Calculated properties

| Crystal | Space group | System | Theory | Mean outward shift of the defect site's first shell of neighbours [Å] | Largest shift of a host atom [Å] |
|---|---|---|---|---|---|
| Cd3Zn2S4Te | Imm2 | neutral vacancy on the cadmium sublattice (V_Cd) (site 1 of 3), 30-site supercell | hybrid DFT (HSE06) | -0.330 | 0.651 |